{"compound": "α-cristobalite SiO2(101) surface with 4.9 single silanol groups per nm²", "system": "C atom (in C16H41HfN4; bonded to 3 H and C; 2.5 Å above the adsorbate-free surface's top heavy atom) of reacted Hf(NEt2)4 (turned into C16H41HfN4 (with H from the slab, on O)), coverage 0.61 per nm²", "method": "HSE06 ΔSCF on r2SCAN+rVV10 geometries", "remark": "not checked against measurements; other products may be lower", "core-level C 1s binding-energy shift (relative to C bonded to 3 H and C in gaseous Hf(NEt2)4) [eV]": 0.65}
{"compound": "a-InGaZnO4 (cooling rate 3 K/ps)", "system": "In atom (neighbours O at 2.10, 2.11, 2.19, 2.26, 2.32 and 2.51 Å; nearest metal Ga at 3.22 Å; 4.41 Å from the defect) at interstitial H (charge 0; as H on metal; nearest metals Zn at 1.7 Å, Zn at 1.8 Å, Ga at 2.9 Å, Zn at 3.4 Å and Zn at 3.5 Å)", "method": "HSE06 on r2SCAN geometries", "remark": "a learned potential made the glass; this form is never the stable one in HSE06", "net s spin on the atom (in its PAW sphere) [electrons]": -0.003, "net p spin on the atom (in its PAW sphere) [electrons]": -0.001, "net d spin on the atom (in its PAW sphere) [electrons]": 0.003}
{"compound": "zinc-blende GeSi", "space_group": "F-43m", "system": "Al on Ge's site, ordered model, charge -1, no free-carrier scattering, 1e20 defects/cm³", "method": "HSE06 (partly with r2SCAN force constants) + T-matrix and Boltzmann transport", "remark": "the same calculation in r2SCAN missed its lab check on dopants that give free carriers; the real, disordered material conducts heat much less well", "reduction of the lattice thermal conductivity at 300 K [%]": 32, "added thermal resistivity at 300 K [m K/kW]": 3.6}
{"compound": "Al(CH3)2* on Ru(0001)", "method": "RPBE//rev-vdW-DF2", "remark": "the same calculation in rev-vdW-DF2 missed its lab check; some starts fell apart, so it may be short-lived", "formation energy (against Al(s), CH4(g) and H2(g)) [eV]": 0.43}
{"compound": "Σ27 (115)[1-10] symmetric tilt grain boundary in bcc Mo", "method": "r2SCAN + Landauer transport", "remark": "this method missed its lab check; may not be converged", "specific resistance [fΩ m²]": 0.816, "mean electron reflection probability [%]": 50.2, "Landauer conductance per area [×10¹⁵ S/m²]": 0.6153}
{"compound": "BH(a) → B(a) + H(a) on the Ir(211) surface predosed with fluorine to a coverage of 14.6 atoms/nm²", "system": "1.09 nm² cell", "method": "harmonic transition-state theory on RPBE//rev-vdW-DF2", "remark": "the layer rearranges into a higher form than its reference, and a lower one may exist; the layer has a lower arrangement that the search missed; the layer rearranges into a lower form than its reference", "log10 of the forward rate constant in s⁻¹ (200 °C)": 0.3, "log10 of the forward rate constant in s⁻¹ (300 °C)": 2.5, "log10 of the forward rate constant in s⁻¹ (400 °C)": 4.1}
{"compound": "180° (010) wall between ferroelectric domains of Pca21 orthorhombic ZrO2", "system": "with the tetragonal pattern reversed and the polar layers in register, which is locally Pbca, at -2% biaxial strain across the polar axis", "method": "DFT-r2SCAN", "remark": "not checked against measurements; a lower form on the path isn't counted", "wall energy [mJ/m²]": -51.8, "barrier for the whole wall to move one step (with oxygen crossing the cation plane) [mJ/m²]": 161.4}
{"compound": "a Si dangling bond (backed by three Si) near the interface of HfO2 on Si(001)", "system": "0.7 Å into the Si from interface 2, the lower (001) face of Si against HfO2, total charge +1, reaction: Si-H + H on an anion → bare Si + H2", "method": "DFT-HSE06", "remark": "one path at one site in one model; may include a change elsewhere in the stack; this method missed its lab check", "forward barrier [eV]": 1.93, "reverse barrier [eV]": 0.11, "reaction energy (final less initial state) [eV]": 1.82}
{"compound": "Ga-terminated GaSb(001) capped with Al2O3", "system": "Al atom (bonded to 6 O at 1.74 to 2.10 Å; 5.6 Å into the amorphous Al2O3 from the interface) in a stack", "method": "DFT-HSE06", "remark": "one small model of the interface", "intrinsic-atomic-orbital (IAO) charge of Al (ground state) [e]": 1.28}
{"compound": "gas-phase bond fission of AlCl3(NH3) yielding AlCl2(NH3) + Cl", "method": "r2SCAN-D4//ωB97X-D3(BJ)", "remark": "not checked against measurements", "bond dissociation energy at 0 K [eV]": 5.25}
{"compound": "clean (100) surface of TiN", "system": "reaction pyrrole → NC4H4* + H* (by N-H scission, with the H going to the surface's N), 1.16 nm² cell", "method": "r2SCAN+rVV10", "remark": "this method missed its lab check on barriers", "activation barrier (from the adsorbed state) [eV]": 0.57, "transition-state energy (relative to the separated reactants) [eV]": -0.23}
{"compound": "Si(111) with a full layer of F, one on each top Si atom", "system": "etch step (*Si)3Si• + CH3Cl(g) → (*Si)3SiCl + CH3(g) (the dangling bond taking Cl from CH3Cl), 1.15 nm² cell", "method": "RPBE//r2SCAN+rVV10", "remark": "not checked against measurements", "adsorption energy before reaction (negative if bound) [eV]": 0.04, "reaction energy (from the separated reactants to the separated products) [eV]": -0.17, "reaction energy (from the separated reactants to the adsorbed products, before desorption) [eV]": -0.16, "desorption energy of the gaseous product [eV]": -0.01}